## the reaction Ru(EtCp)(dmpd)* → Ru(CH3C(CH)CHC(CH2)CH3)(EtCp)* + H* on Ru(10-15), dmpd: 2,4-dimethylpentadienyl
r2SCAN+rVV10//rev-vdW-DF2 results
remark: this method puts whole depositions too far uphill
reaction energy (each species adsorbed separately): -1.56 eV

## TiN(100) (clean surface), reaction MoF6 → MoF5* + F* at a full inhibitor layer of 3-hexyne (bound by hexyne → C6H9* + ½ H2; 2.8 per nm²), 1.78 nm² cell
rev-vdW-DF2//r2SCAN+rVV10 results
remark: not checked against measurements; its electronic state is in doubt
reaction energy (from the separated reactants to the adsorbed products): -2.84 eV

## H/Si(110) at a coverage of one H on every top-layer Si atom, etch step (*Si)SiF3 + HF(g) → *SiH + SiF4(g) (HF breaking the last Si-Si back bond; once the site has reacted with 2 HF), 1.25 nm² cell
RPBE//r2SCAN+rVV10 results
remark: not checked against measurements; may include the relief of strain in an etched pit
reaction energy (from the separated reactants to the separated products): -3.29 eV
reaction energy (from the separated reactants to the adsorbed products, before desorption): -3.11 eV
desorption energy of the gaseous product: -0.19 eV

## CH₃C(C)CH* → CH₃C(C)C* + H* on Rh(111)
optB88-vdW//rev-vdW-DF2 results
remark: not checked against measurements
reaction energy (each species adsorbed separately): 0.28 eV

## hydroxylated m-ZrO₂(-111) surface (4.5 bridging OH/nm²), reaction C3H9Si* + H2O → C3H10OSi + H* at a full inhibitor layer of (dimethylamino)trimethylsilane (bound by SiMe3(NMe2) + H* → SiC3H9* + C2H7N; 3.0 per nm²), 1.33 nm² cell
optB88-vdW//r2SCAN+rVV10 results
remark: r2SCAN+rVV10 missed its lab check on layers' densities and losses
reaction energy (from the separated reactants to the adsorbed products): -0.24 eV
reaction energy (from the separated reactants to the separated products): 0.78 eV
desorption energy of the gaseous product: 1.03 eV

## clean cobalt (0001) surface, reaction Mo(NMe2)4 → Mo(NMe2)3* + NMe2* (Mo(NMe2)4 = tetrakis(dimethylamido)molybdenum), 0.84 nm² cell
RPBE//r2SCAN+rVV10 results
remark: not checked against measurements
reaction energy (from the separated reactants to the adsorbed products): 0.87 eV

## conversion of Mo(NH)F₂* and H* to Mo(NH)F* and HF* on the mixed Mo–N termination of β-Mo₂N(001)
r2SCAN+rVV10//rev-vdW-DF2 results
remark: this method puts whole depositions too far uphill
reaction energy (each species adsorbed separately): 1.46 eV

## amorphous SiOCN with 11 at.% H (Si₄₀O₄₀N₁₈C₁₀H₁₄ model), reaction Si-O + H2O → Si-OH + H-O of one molecule with one Si-O bond, at one 1.62 Å bond picked as typical, with the attacked Si bonded to 3 O and 1 N, and the leaving O to 2 Si at an angle of 120° to the bond
PBE0-D3(BJ) on r2SCAN+rVV10 geometries results
remark: the same calculation in r2SCAN+rVV10 missed its lab check on reaction energies; the glass is a bond-switching model; the attacked bond doesn't fully break
reaction energy (from the free gas and the empty glass, negative if favourable): 0.98 eV

## amorphous SiO₂ with 4.1×10¹⁴ OH/cm², reaction O-H* + SiHCl3 → O-SiCl3* + H2, 1.45 nm² cell
r2SCAN+rVV10 results
remark: not checked against measurements; one patch of a glass that a learned potential made; the slab has a lower form
reaction energy (from the separated reactants to the adsorbed products): -1.21 eV
reaction energy (from the separated reactants to the separated products): -1.16 eV
desorption energy of the gaseous product: 0.05 eV

## the reaction CH3* → CH2* + H* on Mo(321)
optB88-vdW//rev-vdW-DF2 results
remark: not checked against measurements
reaction energy (each species adsorbed separately): -0.02 eV

## elementary step SiClI* + * → SiI* + Cl* on C54-TiSi₂(111) with Si termination
r2SCAN+rVV10//rev-vdW-DF2 results
remark: not checked against measurements
reaction energy (each species adsorbed separately): 0.12 eV

## CH₃N(CH₃)CH₂CH₂NCH₃(a) → CH₃NCH₂CHN(CH₃)CH₃(a) + H(a) on NiSi(111)-Ni/Si
optB88-vdW//rev-vdW-DF2 results
remark: not checked against measurements
reaction energy (each species adsorbed separately): -0.45 eV

## reaction Ir(Cp)* + O* → Ir(cyclo[CCHCHCHCH])* + OH* on Ir(211)
optB88-vdW//rev-vdW-DF2 results
remark: this method puts whole depositions too far uphill
reaction energy (each species adsorbed separately): 0.19 eV

## bare W(110), reaction Hf(OtBu)4 → C16H35HfO4* + H* (by C-H scission; Hf(OtBu)4 = tetrakis(tert-butoxo)hafnium) at a full inhibitor layer of butanethiol (bound by BuSH → C4H9* + S* + ½ H2; 2.7 per nm²), 1.48 nm² cell
rev-vdW-DF2//r2SCAN+rVV10 results
remark: not checked against measurements; the inhibitors move aside, over an unknown barrier
reaction energy (from the separated reactants to the adsorbed products): 0.09 eV

## reaction cyclo[CCHCHCHCHCH]* → cyclo[CCCHCHCHCH]* + H* on Si-terminated hexagonal MoSi2(10-11)
RPBE//rev-vdW-DF2 results
remark: not checked against measurements
reaction energy (each species adsorbed separately): 0.31 eV

## amorphous Si3N4 with 4.3 NH2 and 4.3 NH per nm², reaction [C6H4N3]* + Hf(NMe2)4 → NMe2* + [C6H4N3]Hf(NMe2)3 (Hf(NMe2)4 = tetrakis(dimethylamido)hafnium) at a full inhibitor layer of benzotriazole (bound by benzotriazole + NH2* → C6H4N3* + NH3; 3.4 per nm²), less one molecule per cell,, 1.16 nm² cell
HSE06-D3(BJ)//r2SCAN+rVV10 results
remark: not checked against measurements; its edge-sharing tetrahedra may be unusually reactive; one patch of a glass that a learned potential made; the slab has a lower form
reaction energy (from the separated reactants to the adsorbed products): -1.67 eV
reaction energy (from the separated reactants to the separated products): -0.70 eV

## amorphous HfO2 with 6.7 OH per nm², reaction MeSO3H → O3SMe* + H* (by O-H scission; MeSO3H = methanesulfonic acid), 1.19 nm² cell
HSE06-D3(BJ)//r2SCAN+rVV10 results
remark: not checked against measurements; one patch of a glass that a learned potential made
reaction energy (from the separated reactants to the adsorbed products): -2.18 eV

## H atom transfer from adsorbed CH₂CHC to the Al-terminated Al₃Ta(110) surface, leaving CHCHC*
r2SCAN+rVV10//rev-vdW-DF2 results
remark: not checked against measurements
reaction energy (each species adsorbed separately): 0.35 eV

## OH-terminated α-Al₂O₃(0001) with a bridging-OH coverage of 15.3 per nm², reaction O-SiMe3* + H2O → O-H* + SiMe3(OH) (inhibitor's displacement; following O-H* + SiMe3(NMe2) → O-SiMe3* + HNMe2; the grafted Si is bonded to one O of the surface), 1.37 nm² cell
r2SCAN+rVV10 results
remark: not checked against measurements; other bonds change too
reaction energy (from the separated reactants to the separated products): 0.13 eV
reaction energy (from the separated reactants to the adsorbed products, before desorption): -0.75 eV
desorption energy of the gaseous product: 0.87 eV

## HN(CH₃)₂* → N(CH₃)₂* + H* on Cu(111)
r2SCAN+rVV10//rev-vdW-DF2 results
remark: not checked against measurements
reaction energy (each species adsorbed separately): 0.56 eV